Simulation summary

r²SCAN+rVV10 run on Pca2_1 ZrO2 (111) slab in vacuum (5 cation layers), polar axis [001], NH3-covered surfaces (1 NH3/46 Å² each) (remark: not checked against measurements) finished: mean bond length in cation layer 1 (counted from the polarization's positive face) = 2.124 Å, mean bond length in cation layer 2 (counted from the polarization's positive face) = 2.138 Å, mean bond length in cation layer 3 (counted from the polarization's positive face) = 2.137 Å, mean bond length in cation layer 4 (counted from the polarization's positive face) = 2.139 Å, mean bond length in cation layer 5 (counted from the polarization's positive face) = 2.137 Å